Calculated properties

Calculations on Li3Mn2NbO6 [C2/m, No. 12] with r²SCAN+U yield a net moment of 0.00 μB/atom.

Calculations on Na4NbS2F3 [P3m1] with HSE06+D3 yield a calculated least direct gap of 2.25 eV, a density of 3.65 g/cm³ and an energy above competing phases of 17 meV/atom.

With HSE06, we obtain for CeLuPaO6 [Cmcm, No. 63] an energy of formation of -3.72 eV/atom.

Calculations on 3R-NbS2 [R3m] with r²SCAN (remark: the magnetic order is undecided) yield a net moment of 0.28 μB/atom.

With HSE06, we obtain for NaZnP [P63/mmc] an energy of formation of -0.50 eV/atom.

As measured, Sr(N3)2 (Fddd) has a formation enthalpy of 6.8 kJ/mol. With r²SCAN+rVV10, we obtain for Sr(N3)2 [Fddd] an energy of formation of -0.29 eV/atom.

With GGA-PBE, we obtain for Ag3VS4 [P-43m, No. 215] a density of 3.83 g/cm³, an energy above competing phases of -28 meV/atom and a cohesive energy of 3.56 eV/atom.

Calculations on GaCr(BO3)2 [R-3, No. 148] with r²SCAN+U yield a density of 4.61 g/cm³ and an energy above competing phases of 0 meV/atom.